monoclinic ordered InAs<sub>0.4</sub>Sb<sub>0.6</sub> [#8], neutral H interstitial defect, calculated in a cell of 30 atoms; HSE06 hybrid DFT; calculated E<sub>gap</sub> (HOMO-LUMO) 0.000 eV
rhombohedral yttrium indium selenide YInSe<sub>3</sub> [#161], neutral Se vacancy defect, pure-element reservoirs, 30-atom supercell; r2SCAN meta-GGA; formation energy 2.32 eV
monoclinic Ti<sub>2</sub>TaMo<sub>6</sub> intermetallic [#12], neutral Mo vacancy defect (14-fold site), pure-element reservoirs, 27-atom supercell; DFT (PBEsol); formation energy 3.66 eV
Ag2Cu [P4/nmm], Pd substituting for Ag (13-fold site), 1 in 16; DFT (PBEsol); density of states N(E) averaged over approximately E<sub>F</sub> ± 0.4 eV 0.287 states/eV per atom
tetragonal NbSn<sub>2</sub> intermetallic [#140], (101) face, film 6.5 angstroms in thickness; optPBE-vdW (remark: doubtful: the cells may differ in a second way, such as a distortion that only some of them made, so their differences needn't come from the stated change); work function 4.43 eV
monoclinic barium tin sulfide Ba<sub>5</sub>SnS<sub>6</sub> [#12], (010) face, film 6.6 angstroms in thickness; HSE06 hybrid DFT; calculated minimum direct band gap 1.930 eV
rhombohedral SrAl intermetallic [#166], (11-20) face, film 4.5 angstroms in thickness; r2SCAN+rVV10; density of states N(E) averaged over approximately E<sub>F</sub> ± 0.2 eV 1.029 states/eV per atom
SrSc4Zn5 [P4/mmm]; SevenNet-0 (machine-learned potential); E<sub>form</sub> -0.32 eV atom⁻¹
cubic Pd<sub>15</sub>WAl<sub>32</sub> intermetallic [#229]; HSE06 hybrid DFT (remark: doubtful); density of states N(E) averaged over approximately E<sub>F</sub> ± 0.4 eV 0.311 states/eV per atom
rhombohedral AgCu<sub>8</sub> intermetallic [#148], (10-11) face, film 11.3 angstroms in thickness; DFT (PBEsol); work function 4.43 eV
triclinic Fe<sub>6</sub>PdPt<sub>3</sub>Ni<sub>4</sub> intermetallic [#1]; DFT (PBEsol); net spin moment 1.45 μB/atom
monoclinic potassium samarium palladium oxide KSmPdO<sub>3</sub> [#12], (100) face, film 6.3 angstroms in thickness; PBEsol+SOC; γ<sub>surf</sub> 0.59 J m⁻²
cubic CrIrGa<sub>2</sub> intermetallic [#225], (110) face, film 4.3 angstroms in thickness; DFT (PBEsol); work function 4.74 eV
tetragonal magnesium beryllium tin arsenide MgBeSn<sub>2</sub>As<sub>4</sub> [#82]; r2SCAN meta-GGA (remark: doubtful); electron effective mass 0.09 mₑ
Zr6PdSe2, (10-10) film, about 13 Å thick (on the ordered crystal's own axes), with Ti for the outermost Zr; HISS; calculated VBM–CBM gap 0.00 eV
cubic ordered Nb<sub>3</sub>Se<sub>0.25</sub>S<sub>0.75</sub> [#202]; MS-PBEl (remark: doubtful: it includes the strain energy of another functional's geometry); formation energy referenced to the Pm-3n phases of Nb<sub>3</sub>S and Nb<sub>3</sub>Se 2.888 meV atom⁻¹
monoclinic tin platinum selenide Sn<sub>2</sub>PtSe<sub>6</sub> [#12]; r2SCAN meta-GGA (remark: doubtful: it includes the strain energy of another functional's geometry); E<sub>form</sub> -0.46 eV atom⁻¹
SrMg2Ag [Cmcm]; r2SCAN meta-GGA; E<sub>form</sub> -0.21 eV atom⁻¹
triclinic palladium gallium fluoride PdGaF<sub>6</sub> [#2], (010) face, film 11.2 angstroms in thickness; r2SCAN+SOC; density of states N(E) averaged over approximately E<sub>F</sub> ± 0.2 eV 0.471 states/eV per atom
orthorhombic zirconium manganese phosphide ZrMnP [#62], Hf-for-Zr substitution, Hf doping level: 12.5%; r2SCAN meta-GGA; density of states N(E) averaged over approximately E<sub>F</sub> ± 0.4 eV 0.404 states/eV per atom; near-E<sub>F</sub> spin polarization -9.01 %; total spin moment per cell 17.41 Bohr magnetons; largest single-site spin moment (m<sub>max</sub>) 2.632 Bohr magnetons
monoclinic barium indium bismuth phosphide Ba<sub>2</sub>In<sub>2</sub>Bi<sub>2</sub>P [#12]; PET-OMAD-S (machine-learned potential); volume per atom 32.1 Å³ per atom
monoclinic Pb<sub>4</sub>SnSe<sub>3</sub>TeS [#6]; DFT (PBEsol) (remark: doubtful: the gap is so narrow that the bands may be crossed or inverted); calculated VBM–CBM gap 0.09 eV
tetragonal ordered Sn<sub>0.2</sub>Si<sub>0.8</sub> [#119], neutral antisite Si on the Sn sublattice, calculated in a cell of 30 atoms; PBE0; calculated maximum bandgap in the neighbourhood of the Fermi energy 1.317 eV; calculated E<sub>gap</sub> (HOMO-LUMO) 1.317 eV
LaNiGa [P63/mmc], (11-20) surface, 8.5 Å film; HSE06 hybrid DFT (remark: doubtful: it includes the strain energy of another functional's geometry); γ<sub>surf</sub> 1.13 J m⁻²